Simulation summary

formula; space group; method; remark; result
IrLiTe2; #164; r2SCAN; -; hole mass (harmonic mean over directions) 0.329 m_e
AlGaHgTe3Se; #1; PBEsol; -; "hole mass (harmonic mean over directions) 0.196 m_e; shear modulus (Hill average) 17.93 GPa; Young's modulus (Hill average) 45.25 GPa; highest zone-centre vibration of the computed cell 334.0 cm⁻¹; Poisson's ratio (Hill average) 0.262; longitudinal speed of sound in a polycrystal 3.039 km/s"
ZnHg2MgTe4; #25; r2SCAN; -; "hole mass (harmonic mean over directions) 0.160 m_e; highest zone-centre vibration of the computed cell 249.6 cm⁻¹"
NaK2P; Fm-3m; LDA; doubtful; hole mass (harmonic mean over directions) 2.199 m_e
Cd3BeTe3S; #8; PBEsol; -; "hole mass (harmonic mean over directions) 0.221 m_e; shear modulus (Hill average) 19.36 GPa; Young's modulus (Hill average) 51.40 GPa; Poisson's ratio (Hill average) 0.328; longitudinal speed of sound in a polycrystal 3.663 km/s"
ScAlWO6; P-31c; r2SCAN+D3(BJ)-ATM; -; hole mass (harmonic mean over directions) 0.941 m_e
Mg2PbSnSe4; P2/m; r2SCAN; -; hole mass (harmonic mean over directions) 0.273 m_e
Al3GaSb3As; #25; LDA; -; "hole mass (harmonic mean over directions) 0.150 m_e; energy of mixing from GaAl3As4 and GaAl3Sb4 in the Pmm2 structure 26.16 meV/atom"
PbZn3S4; P-43m; GLLB-SC; -; hole mass (harmonic mean over directions) 0.966 m_e
Al6AsN5; #157; PBEsol; doubtful; hole mass (harmonic mean over directions) 1.605 m_e
Cd5S3SeTe; #44; EV93; doubtful; hole mass (harmonic mean over directions) 0.662 m_e
Ge3N2O3; #63; PBEsol; doubtful; hole mass (harmonic mean over directions) 0.825 m_e
InNa5O4; #10; PBEsol; -; "hole mass (harmonic mean over directions) 3.498 m_e; shear modulus (Hill average) 26.27 GPa; Young's modulus (Hill average) 68.52 GPa; Poisson's ratio (Hill average) 0.304; longitudinal speed of sound in a polycrystal 4.999 km/s"
Zn3Pb2S3Se2; #160; r2SCAN; -; hole mass (harmonic mean over directions) 0.561 m_e
GaAl4CuO8; #160; HSE06; doubtful; hole mass (harmonic mean over directions) 5.739 m_e
GeAlSbSe; #156; rev-vdW-DF2; -; "hole mass (harmonic mean over directions) 0.278 m_e; shear modulus (Hill average) 15.85 GPa; Young's modulus (Hill average) 39.61 GPa; elastic constant C11 86.14 GPa; elastic constant C12 20.33 GPa"
BiHgLiF6; #143; r2SCAN; -; "hole mass (harmonic mean over directions) 1.848 m_e; shear modulus (Hill average) 29.05 GPa; Young's modulus (Hill average) 77.10 GPa; elastic constant C11 97.97 GPa; elastic constant C12 52.02 GPa"
Te2As2S; R-3m; LDA; doubtful; hole mass (harmonic mean over directions) 0.232 m_e
KIrSe2; R3m; PBEsol; -; "hole mass (harmonic mean over directions) 0.917 m_e; shear modulus (Hill average) 32.17 GPa; Young's modulus (Hill average) 82.25 GPa; elastic constant C11 135.9 GPa; elastic constant C12 49.43 GPa"
BaMg3O4; Pm-3m; mTASK; doubtful; hole mass (harmonic mean over directions) 0.620 m_e
Rb4HIBr2; #10; optB88-vdW; doubtful; hole mass (harmonic mean over directions) 4.808 m_e
GaAl2B2P5; #8; MS1; -; "hole mass (harmonic mean over directions) 0.444 m_e; energy of mixing from Al3B2P5 and Ga3B2P5 in the Imm2 structure -1.283 meV/atom"
In3Al4As7; R3m; r2SCAN+D3(BJ)-ATM; -; hole mass (harmonic mean over directions) 0.200 m_e
KRbSe; #216; PBEsol; doubtful; hole mass (harmonic mean over directions) 2.538 m_e
AlAgCOCl4; #2; HSE06+D3(BJ); doubtful; hole mass (harmonic mean over directions) 5.054 m_e
BeMg3S2Se2; #160; r2SCAN; -; hole mass (harmonic mean over directions) 0.660 m_e
LiClF2; P63/mmc; mBJ; -; hole mass (harmonic mean over directions) 2.012 m_e
SnSi2P3; #1; r2SCAN+rVV10; -; "hole mass (harmonic mean over directions) 0.368 m_e; highest zone-centre vibration of the computed cell 515.6 cm⁻¹; energy of mixing from SnP and SiP in the R3m structure 21.27 meV/atom"
InAgCsFrCl6; #216; HLE16; doubtful; hole mass (harmonic mean over directions) 0.924 m_e
PtPdGe2S4Se2; #8; LDA; -; hole mass (harmonic mean over directions) 0.958 m_e
TaSrNO2; #46; PBEsol; -; hole mass (harmonic mean over directions) 0.474 m_e
AlPS2Se2; #1; r2SCAN+SOC; doubtful; hole mass (harmonic mean over directions) 0.959 m_e